First-principles data

Zn2Sn2SbAs3 in C2 by r²SCAN+rVV10, harmonic → minimum r2SCAN phonon frequency at cell-doubling zone-boundary points (negative if imaginary) 44 1/cm, highest Γ-point phonon frequency without LO-TO splitting (r2SCAN) 237 1/cm, lowest zone-center optical phonon frequency from r2SCAN (imaginary modes shown as negative) 58 1/cm, centre of gravity of the r²SCAN vibrational density of states 150 1/cm, zero-point energy (ZPE) calculated with r2SCAN 27.9 meV atom⁻¹, r2SCAN first phonon gap ω_top/ω_bottom (no gap = 1) 1
AgCu2SbTe4 in I-42m, no. 121 by r²SCAN+rVV10, harmonic → minimum r2SCAN phonon frequency at cell-doubling zone-boundary points (negative if imaginary) 23 1/cm, highest Γ-point phonon frequency without LO-TO splitting (r2SCAN) 177 1/cm, lowest zone-center optical phonon frequency from r2SCAN (imaginary modes shown as negative) 36 1/cm, centre of gravity of the r²SCAN vibrational density of states 112 1/cm, zero-point energy (ZPE) calculated with r2SCAN 20.8 meV atom⁻¹, r2SCAN first phonon gap ω_top/ω_bottom (no gap = 1) 1.04
Zr4Pt2N in Fd-3m, no. 227 by r²SCAN+rVV10, harmonic → minimum r2SCAN phonon frequency at cell-doubling zone-boundary points (negative if imaginary) 17 1/cm, highest Γ-point phonon frequency without LO-TO splitting (r2SCAN) 481 1/cm, lowest zone-center optical phonon frequency from r2SCAN (imaginary modes shown as negative) 47 1/cm, centre of gravity of the r²SCAN vibrational density of states 193 1/cm, zero-point energy (ZPE) calculated with r2SCAN 35.8 meV atom⁻¹, upper-to-lower edge frequency ratio of the lowest phonon band gap from dispersion-corrected r2SCAN (1 if no gap) 1.62
KAg2TaSe4 in Ama2, no. 40 by r²SCAN+rVV10, harmonic → minimum r2SCAN phonon frequency at cell-doubling zone-boundary points (negative if imaginary) -24 1/cm, highest Γ-point phonon frequency without LO-TO splitting (r2SCAN) 279 1/cm, lowest zone-center optical phonon frequency from r2SCAN (imaginary modes shown as negative) 12 1/cm, r²SCAN maximum phonon frequency ω_max 284 1/cm, frequency of the most unstable phonon mode from r2SCAN (negative, or 0 if all modes are stable) -24 1/cm
CaAg2SiSe4 in I222, no. 23 by r²SCAN+rVV10, harmonic → minimum r2SCAN phonon frequency at cell-doubling zone-boundary points (negative if imaginary) -38 1/cm, highest Γ-point phonon frequency without LO-TO splitting (r2SCAN) 412 1/cm, lowest zone-center optical phonon frequency from r2SCAN (imaginary modes shown as negative) 37 1/cm, r²SCAN maximum phonon frequency ω_max 430 1/cm, frequency of the most unstable phonon mode from r2SCAN (negative, or 0 if all modes are stable) -38 1/cm
TlBaAg2Te4 in I4mm by r²SCAN+rVV10, harmonic → minimum r2SCAN phonon frequency at cell-doubling zone-boundary points (negative if imaginary) 15 1/cm, highest Γ-point phonon frequency without LO-TO splitting (r2SCAN) 126 1/cm, lowest zone-center optical phonon frequency from r2SCAN (imaginary modes shown as negative) 22 1/cm, centre of gravity of the r²SCAN vibrational density of states 77 1/cm, zero-point energy (ZPE) calculated with r2SCAN 14.2 meV atom⁻¹, r2SCAN first phonon gap ω_top/ω_bottom (no gap = 1) 1
ZnAl2Te4 in I-4, no. 82 by r²SCAN+rVV10, harmonic → minimum r2SCAN phonon frequency at cell-doubling zone-boundary points (negative if imaginary) 39 1/cm, highest Γ-point phonon frequency without LO-TO splitting (r2SCAN) 330 1/cm, lowest zone-center optical phonon frequency from r2SCAN (imaginary modes shown as negative) 64 1/cm, centre of gravity of the r²SCAN vibrational density of states 160 1/cm, zero-point energy (ZPE) calculated with r2SCAN 29.8 meV atom⁻¹, r2SCAN first phonon gap ω_top/ω_bottom (no gap = 1) 1.11
BiPtTe in P213, no. 198 by r²SCAN+rVV10, harmonic → minimum r2SCAN phonon frequency at cell-doubling zone-boundary points (negative if imaginary) 33 1/cm, highest Γ-point phonon frequency without LO-TO splitting (r2SCAN) 152 1/cm, lowest zone-center optical phonon frequency from r2SCAN (imaginary modes shown as negative) 47 1/cm, centre of gravity of the r²SCAN vibrational density of states 104 1/cm, zero-point energy (ZPE) calculated with r2SCAN 19.4 meV atom⁻¹, r2SCAN first phonon gap ω_top/ω_bottom (no gap = 1) 1
Ag2S in Cmcm, no. 63 by r²SCAN+rVV10, harmonic → minimum r2SCAN phonon frequency at cell-doubling zone-boundary points (negative if imaginary) 17 1/cm, highest Γ-point phonon frequency without LO-TO splitting (r2SCAN) 280 1/cm, lowest zone-center optical phonon frequency from r2SCAN (imaginary modes shown as negative) 33 1/cm, centre of gravity of the r²SCAN vibrational density of states 125 1/cm, zero-point energy (ZPE) calculated with r2SCAN 23.3 meV atom⁻¹, r2SCAN first phonon gap ω_top/ω_bottom (no gap = 1) 1.53
ZnInAsSe in R3m, no. 160 by r²SCAN+rVV10, harmonic → minimum r2SCAN phonon frequency at cell-doubling zone-boundary points (negative if imaginary) 35 1/cm, highest Γ-point phonon frequency without LO-TO splitting (r2SCAN) 237 1/cm, lowest zone-center optical phonon frequency from r2SCAN (imaginary modes shown as negative) 46 1/cm, centre of gravity of the r²SCAN vibrational density of states 148 1/cm, zero-point energy (ZPE) calculated with r2SCAN 27.4 meV atom⁻¹, upper-to-lower edge frequency ratio of the lowest phonon band gap from dispersion-corrected r2SCAN (1 if no gap) 1
CdSnSbAs in Cc, no. 9 by r²SCAN+rVV10, harmonic → minimum r2SCAN phonon frequency at cell-doubling zone-boundary points (negative if imaginary) 31 1/cm, highest Γ-point phonon frequency without LO-TO splitting (r2SCAN) 221 1/cm, lowest zone-center optical phonon frequency from r2SCAN (imaginary modes shown as negative) 36 1/cm, centre of gravity of the r²SCAN vibrational density of states 128 1/cm, zero-point energy (ZPE) calculated with r2SCAN 23.7 meV atom⁻¹, r2SCAN first phonon gap ω_top/ω_bottom (no gap = 1) 1
Sr2OTe in P4/nmm, no. 129 by r²SCAN+rVV10, harmonic → minimum r2SCAN phonon frequency at cell-doubling zone-boundary points (negative if imaginary) 29 1/cm, highest Γ-point phonon frequency without LO-TO splitting (r2SCAN) 402 1/cm, lowest zone-center optical phonon frequency from r2SCAN (imaginary modes shown as negative) 50 1/cm, centre of gravity of the r²SCAN vibrational density of states 167 1/cm, zero-point energy (ZPE) calculated with r2SCAN 31.0 meV atom⁻¹, r2SCAN first phonon gap ω_top/ω_bottom (no gap = 1) 1.29
CuAu-I ordered In0.5Ga0.5As in P-4m2, no. 115 by r²SCAN+rVV10, harmonic → minimum r2SCAN phonon frequency at cell-doubling zone-boundary points (negative if imaginary) 45 1/cm, highest Γ-point phonon frequency without LO-TO splitting (r2SCAN) 247 1/cm, lowest zone-center optical phonon frequency from r2SCAN (imaginary modes shown as negative) 63 1/cm, centre of gravity of the r²SCAN vibrational density of states 163 1/cm, zero-point energy (ZPE) calculated with r2SCAN 30.3 meV atom⁻¹, upper-to-lower edge frequency ratio of the lowest phonon band gap from dispersion-corrected r2SCAN (1 if no gap) 1
Zr5Sb3As in P63/mcm by r²SCAN+rVV10, harmonic → minimum r2SCAN phonon frequency at cell-doubling zone-boundary points (negative if imaginary) 55 1/cm, highest Γ-point phonon frequency without LO-TO splitting (r2SCAN) 270 1/cm, lowest zone-center optical phonon frequency from r2SCAN (imaginary modes shown as negative) 81 1/cm, centre of gravity of the r²SCAN vibrational density of states 152 1/cm, zero-point energy (ZPE) calculated with r2SCAN 28.2 meV atom⁻¹, r2SCAN first phonon gap ω_top/ω_bottom (no gap = 1) 1
AgIn3Sb2Te2 in P-4m2, no. 115 by r²SCAN+rVV10, harmonic → minimum r2SCAN phonon frequency at cell-doubling zone-boundary points (negative if imaginary) 20 1/cm, highest Γ-point phonon frequency without LO-TO splitting (r2SCAN) 184 1/cm, lowest zone-center optical phonon frequency from r2SCAN (imaginary modes shown as negative) 26 1/cm, centre of gravity of the r²SCAN vibrational density of states 110 1/cm, zero-point energy (ZPE) calculated with r2SCAN 20.4 meV atom⁻¹, r2SCAN first phonon gap ω_top/ω_bottom (no gap = 1) 1
La4ZnTe3 in Cmmm, no. 65 by r²SCAN+rVV10, harmonic → minimum r2SCAN phonon frequency at cell-doubling zone-boundary points (negative if imaginary) 34 1/cm, highest Γ-point phonon frequency without LO-TO splitting (r2SCAN) 159 1/cm, lowest zone-center optical phonon frequency from r2SCAN (imaginary modes shown as negative) 56 1/cm, centre of gravity of the r²SCAN vibrational density of states 103 1/cm, zero-point energy (ZPE) calculated with r2SCAN 19.2 meV atom⁻¹, r2SCAN first phonon gap ω_top/ω_bottom (no gap = 1) 1
La2PI2 in P-3m1, no. 164 by r²SCAN+rVV10, harmonic → minimum r2SCAN phonon frequency at cell-doubling zone-boundary points (negative if imaginary) 13 1/cm, highest Γ-point phonon frequency without LO-TO splitting (r2SCAN) 268 1/cm, lowest zone-center optical phonon frequency from r2SCAN (imaginary modes shown as negative) 56 1/cm, centre of gravity of the r²SCAN vibrational density of states 123 1/cm, zero-point energy (ZPE) calculated with r2SCAN 22.8 meV atom⁻¹, r2SCAN first phonon gap ω_top/ω_bottom (no gap = 1) 1.35
PbHo5Te4 in I4/m, no. 87 by r²SCAN+rVV10, harmonic → minimum r2SCAN phonon frequency at cell-doubling zone-boundary points (negative if imaginary) 30 1/cm, highest Γ-point phonon frequency without LO-TO splitting (r2SCAN) 151 1/cm, lowest zone-center optical phonon frequency from r2SCAN (imaginary modes shown as negative) 44 1/cm, centre of gravity of the r²SCAN vibrational density of states 99 1/cm, zero-point energy (ZPE) calculated with r2SCAN 18.5 meV atom⁻¹, r2SCAN first phonon gap ω_top/ω_bottom (no gap = 1) 1
Ta2NbTe6 in C2/m by r²SCAN+rVV10, harmonic → minimum r2SCAN phonon frequency at cell-doubling zone-boundary points (negative if imaginary) 20 1/cm, highest Γ-point phonon frequency without LO-TO splitting (r2SCAN) 248 1/cm, lowest zone-center optical phonon frequency from r2SCAN (imaginary modes shown as negative) 52 1/cm, centre of gravity of the r²SCAN vibrational density of states 128 1/cm, zero-point energy (ZPE) calculated with r2SCAN 23.7 meV atom⁻¹, r2SCAN first phonon gap ω_top/ω_bottom (no gap = 1) 1
NaGaTe2 in I4/mcm by r²SCAN+rVV10, harmonic → minimum r2SCAN phonon frequency at cell-doubling zone-boundary points (negative if imaginary) 30 1/cm, highest Γ-point phonon frequency without LO-TO splitting (r2SCAN) 233 1/cm, lowest zone-center optical phonon frequency from r2SCAN (imaginary modes shown as negative) 65 1/cm, centre of gravity of the r²SCAN vibrational density of states 113 1/cm, zero-point energy (ZPE) calculated with r2SCAN 20.9 meV atom⁻¹, r2SCAN first phonon gap ω_top/ω_bottom (no gap = 1) 1.04
ilmenite-type CuVO3 in R-3, no. 148 by r²SCAN+rVV10, harmonic → minimum r2SCAN phonon frequency at cell-doubling zone-boundary points (negative if imaginary) 58 1/cm, highest Γ-point phonon frequency without LO-TO splitting (r2SCAN) 712 1/cm, lowest zone-center optical phonon frequency from r2SCAN (imaginary modes shown as negative) 128 1/cm, centre of gravity of the r²SCAN vibrational density of states 358 1/cm, zero-point energy (ZPE) calculated with r2SCAN 66.5 meV atom⁻¹, r2SCAN first phonon gap ω_top/ω_bottom (no gap = 1) 1.04
Na3HgF7 in Cm, no. 8 by r²SCAN, harmonic → minimum r2SCAN phonon frequency at cell-doubling zone-boundary points (negative if imaginary) 46 1/cm, r2SCAN first phonon gap ω_top/ω_bottom (no gap = 1) 1.07, CV per unit volume at 298 K (r²SCAN, harmonic) 2.671 MJ/(m³·K)
Y5BiTe4 in Immm, no. 71 by r²SCAN+rVV10, harmonic → minimum r2SCAN phonon frequency at cell-doubling zone-boundary points (negative if imaginary) 20 1/cm, highest Γ-point phonon frequency without LO-TO splitting (r2SCAN) 172 1/cm, lowest zone-center optical phonon frequency from r2SCAN (imaginary modes shown as negative) 36 1/cm, centre of gravity of the r²SCAN vibrational density of states 110 1/cm, zero-point energy (ZPE) calculated with r2SCAN 20.5 meV atom⁻¹, r2SCAN first phonon gap ω_top/ω_bottom (no gap = 1) 1
Li4Pt3Zn2 in Cccm, no. 66 by r²SCAN+rVV10, harmonic → minimum r2SCAN phonon frequency at cell-doubling zone-boundary points (negative if imaginary) -107 1/cm, highest Γ-point phonon frequency without LO-TO splitting (r2SCAN) 538 1/cm, lowest zone-center optical phonon frequency from r2SCAN (imaginary modes shown as negative) -120 1/cm, r²SCAN maximum phonon frequency ω_max 538 1/cm, frequency of the most unstable phonon mode from r2SCAN (negative, or 0 if all modes are stable) -120 1/cm